Simulation summary

Crystal; Symmetry; System; Functional; N(E) within ~0.4 eV of E_F [states/eV per atom]
SrCaCuGe₂Si; Fmmm, #69; neutral Ge self-interstitial (Geᵢ), supercell of 24 atoms; v2-sregTM; 0.277